Crystal, Space group, Case, Method, Result
tetragonal Pd7Ta, I4/mmm, -, r²SCAN, volume 15.2 Å³/atom
tetragonal FeGe2Sc2Sn4, I4/mmm, -, HISS, volume 20.7 Å³/atom
NbS3-I, -, "biaxial ε_∥ = +0.8%, (001) plane", HSE06+D3, volume 19.3 Å³/atom
tetragonal AlCuTi4, P4/mmm, "biaxial ε_∥ = +1.5%, (110) plane", r²SCAN, "density of states within about 0.2 eV of the Fermi level 0.846 states/eV per atom; energy relative to the unstrained cell 3.805 meV/atom; mean in-plane stress, positive in tension 2.482 GPa"
V4Pd4AgAu3, C2, -1% biaxial strain in the (001) plane, GGA-PBEsol, "density of states within about 0.4 eV of the Fermi level 0.786 states/eV per atom; largest spin moment on one atom 0.459 μB; energy relative to the unstrained cell 2.363 meV/atom; mean in-plane stress, positive in tension -2.549 GPa"
trigonal HgSSi, P3m1, -, HSE, theoretical band gap 0.68 eV
tetragonal AgCuSe4SiZn, I-4, -, r²SCAN, hole mass (harmonic mean over directions) 0.299 m_e; median energy of the optical transitions 4.869 eV
hexagonal CInW2, P6_3/mmc, -, PET-OMat-S (machine-learned potential), lowest optical phonon at the zone centre (negative if imaginary) 42.09 cm⁻¹